DFT results

formula; system; theory; remark; result
*MoO2(NH2)Cl2 → *MoO2(HCl)(NH)Cl on β-Mo2N(001) (Mo/N termination); -; rev-vdW-DF2; this method puts whole depositions too far uphill; energy change of the surface reaction, each species adsorbed on its own 1.35 eV
amorphous SiO2 with 4.1 OH/nm²; "reaction [C2H2N3]* + HfCp(NMe2)3 → NMe2* + [C2H2N3]Hf(C5H5)(NMe2)2 (HfCp(NMe2)3 = (cyclopentadienyl)tris(dimethylamido)hafnium) at a full inhibitor layer of 1,2,4-triazole (bound by triazole + OH* → C2H2N3* + H2O; 3.4 per nm²), less one molecule per cell,, 1.45 nm² supercell"; r2SCAN+rVV10; "not checked against measurements; one patch of a glass that a learned potential made; the slab has a lower form"; reaction energy to the fully separated products, referenced to the separated reactants -0.73 eV
Si(100)-(2×1) with two H per dimer, one on each dimer atom; reaction Si-H* + MoO2Cl2 → Si-MoO2Cl* + HCl (with one of its O inserted into a bond of the surface), 1.18 nm² supercell; HSE06-D3(BJ)//r2SCAN+rVV10 with a ωB97M-V cluster correction; "not checked against measurements; a structure isn't fully relaxed; other bonds change too"; "reaction energy to the fully separated products, referenced to the separated reactants -0.28 eV; by-product desorption energy 0.55 eV"
clean (110) facet of Mo; "reaction Mo(NtBu)2(NMe2)2 → Mo(NtBu)2(NMe2)* + NMe2* (Mo(NtBu)2(NMe2)2 = bis(tert-butylimido)bis(dimethylamido)molybdenum) at a full inhibitor layer of 3-hexyne (bound by hexyne → C6H9* + ½ H2; 3.3 per nm²), less one molecule per cell,, 1.54 nm² supercell"; rev-vdW-DF2//r2SCAN+rVV10; "not checked against measurements; a product has no bond to the surface, and might desorb"; reaction energy before product desorption, relative to the separated reactants 0.06 eV
disordered RuO2 layer on Ru(0001), with 3.8 OH per nm² (a model of ruthenium's native oxide); "reaction Ru(tmm)(CO)3 → C7H5O3Ru* + H* (by C-H scission; Ru(tmm)(CO)3 = tricarbonyl(trimethylenemethane)ruthenium), 1.57 nm² supercell"; r2SCAN+rVV10; "not checked against measurements; one patch of a glass that a learned potential made"; reaction energy before product desorption, relative to the separated reactants -0.24 eV
clean Si(001)-2×1 having a lone phosphorus atom in the subsurface position just under the site; reaction AsH3(g) → AsH2* + H* (dissociative adsorption) at the two atoms of one dimer (bare Si and bare Si), 2.36 nm² surface cell; HSE06-D3(BJ)//r2SCAN+rVV10; "not checked against measurements; its electronic state is in doubt"; E_rxn (product vs. separated reactants) -2.73 eV
loss of one H atom from adsorbed Hf(NH2)I to the Hf/N-terminated HfN(100) surface, leaving Hf(NH)I* and H*; -; rev-vdW-DF2; "this method puts whole depositions too far uphill; the program warned about an electronic state"; energy change of the surface reaction, each species adsorbed on its own -0.31 eV
AlH3Cl_ads + WOCl3_ads → WHOCl3_ads + AlH2Cl_ads over W(110); -; RPBE//rev-vdW-DF2; this method puts whole depositions too far uphill; energy change of the surface reaction, each species adsorbed on its own 0.66 eV